DFT results

Cd₁₄GeTe₁₆ (112) surface [I4̄2m] by r2SCAN+rVV10 (remark: may be polar) => surface energy 0.44 J/m²
GdInBr6 [C2], (001) surface by r2SCAN+rVV10 => surface energy 0.09 J/m²